DFT results

## Cu$_6$LaSi$_2$ in P4/mmm, no. 123
PET-OMAD-S (machine-learned potential) results
elastic modulus C$_{44}$: 73.54 GPa
ν (Hill average): 0.311

## ZnLiNaSe₂(1 1 0) surface in C2/m, no. 12, 15.2 Å thick layer
HSE06 results
E$_{vac}$ − E$_{CBM}$: 2.96 eV

## NaH3ZnO3 in P42bc, (100) surface, 10.7 Å film
HSEsol results
calculated electronic band gap: 4.30 eV

## Ag$_4$Pd$_3$(010) in Immm, no. 71, 9.9 Å film
HSE06 results
density of states within about 0.2 eV of the Fermi energy: 0.250 states/eV per atom

## In4PAs2Sb in I-4, N substituting for As (site 2 of 2), 1 in 8
r2SCAN results
substitution energy: 1.95 eV

## Ti$_2$HfN$_3$ in P-1, no. 2, neutral point defect Hf$_{\mathrm{Ti}}$ (site 2 of 2), 24-atom cell
r2SCAN results
density of states within about 0.4 eV of the Fermi energy: 0.396 states/eV per atom

## V2Te9 in C2/c, neutral F interstitial, 44-atom cell, from the pure elements
r2SCAN+D3(BJ) results
remark: doubtful: the cells may be in different spin or electronic states, so their differences needn't come from the stated change
E$_{form}$: -3.17 eV

## MgZn3S4 in Cm, (010) surface, 5.8 Å film
HSE06 results
nearest-neighbor distance averaged over all atoms: 2.299 angstrom
film thickness measured between the outermost atomic centers: 4.166 angstrom
shortest interatomic distance: 2.250 angstrom

## InGa4Sb5 in I-4, (100) surface, 14.7 Å film
PBEsol results
ionization energy: 4.85 eV

## Au$_3$Pd$_4$Ta$_2$ in C2/m, no. 12
PBEsol results
θ$_D$ from elastic constants: 300.0 K

## RuLa$_2$Ca in C2/m, no. 12, neutral point defect H$_{\mathrm{i}}$, 24-atom cell
HSE06 results
density of states within about 0.4 eV of the Fermi energy: 0.589 states/eV per atom

## TiTa$_3$Mg$_4$N$_8$ in R-3m, no. 166, neutral point defect Va$_{\mathrm{Mg}}$ (site 2 of 2), 32-atom cell
HSE06 results
density of states within about 0.4 eV of the Fermi energy: 0.203 states/eV per atom

## In$_4$TlI$_5$(100) in Immm, no. 71, 9.6 Å film
HSE03 results
calculated minimum direct band gap: 2.559 eV

## Bi$_2$SO$_6$(001) in C2/c, no. 15, 7.8 Å film
HISS results
calculated electronic band gap: 5.33 eV

## ZnCd$_4$Se$_3$S$_2$ in C2, no. 5
HSE06 results
calculated electronic band gap: 1.81 eV

## Ni$_2$La$_3$N$_3$P$_2$ in I4/mmm, no. 139, neutral point defect Va$_{\mathrm{N}}$ (next to 1 P), 50-atom cell
PBEsol results
density of states within about 0.4 eV of the Fermi energy: 0.305 states/eV per atom

## Ba2Mg6Sn3 in P31m
r2SCAN results
density of states within about 0.4 eV of the Fermi energy: 0.337 states/eV per atom

## Sn$_2$MnO$_2$Cl$_2$ in C2/m, no. 12, freestanding sheet, 1 layer
PBEsol+DMFT results
remark: not the ground state
calculated electronic band gap: 3.04 eV

## NbTaLa$_2$O$_8$ in C2, no. 5
r2SCAN results
m$_e$*: 2.84 mₑ

## Ti3TaAl4 in C2/m, Zn substituting for Al (site 1 of 2), 1 in 16
HSE06 results
density of states within about 0.4 eV of the Fermi energy: 0.513 states/eV per atom

## Al2S3 in I41md, neutral Al vacancy, 40-atom cell
LDA results
calculated energy of the lowest unoccupied state relative to the highest occupied state: 0.372 eV

## Al$_3$GaCu$_4$Y$_2$ in P-4m2, no. 115, point defect Ge$_{\mathrm{Ga}}$, 1 in 4
LDA results
density of states within about 0.4 eV of the Fermi energy: 0.476 states/eV per atom

## SnPd$_5$(100) in Cmmm, no. 65, 8.0 Å film
r2SCAN results
surface energy per unit area: 1.48 J/m^2

## Hf4C2SiGe in P-6m2
r2SCAN results
unit-cell parameter a: 3.280 angstrom
lattice parameter c: 13.43 angstrom
density: 11.13 g/cm3
nearest-neighbor distance averaged over all atoms: 2.410 angstrom
shortest interatomic distance: 2.267 angstrom